At the PET-OMat-S (machine-learned potential) level, C15b Ni4MgCa shows a lowest ω_opt(Γ) (< 0 if imaginary) of 142.4 1/cm. According to PBEsol, tetragonal RhNiBaGe2 [I-4m2, no. 119] has a lowest ω_opt(Γ) (< 0 if imaginary) of 94.59 1/cm, an e-ph resistivity at room temperature (I ∥ ab) of 37.09 μΩ·cm, a 300 K lattice-scattering resistivity along c of 61.22 μΩ·cm, an electron-phonon coupling constant λ of 0.433 and an electron mean free path at room temperature of 4.019 nm. According to PBEsol, BC8 silicon (external pressure of 3 GPa) has a lowest ω_opt(Γ) (< 0 if imaginary) of 143.3 1/cm. At the PBEsol level, rhombohedral CrZr2N [R-3m, no. 166] shows a lowest ω_opt(Γ) (< 0 if imaginary) of 91.42 1/cm. At the r²SCAN level, hexagonal Zn4LaBa [P6/mmm, no. 191] shows a lowest ω_opt(Γ) (< 0 if imaginary) of 42.55 1/cm. According to PBEsol, BaZnPH [P3m1] has a lowest ω_opt(Γ) (< 0 if imaginary) of 118.6 1/cm, an ε∞ (isotropic average) of 10.45 and a n∞ (orientational average) of 3.233. At the GFN1-xTB (tight binding) level, monoclinic Al4SbAs3 [P21, no. 4] shows a lowest ω_opt(Γ) (< 0 if imaginary) of 36.70 1/cm. At the WC level, galena (lead sulfide) (+2% (111) biaxial strain) shows a lowest ω_opt(Γ) (< 0 if imaginary) of 72.22 1/cm.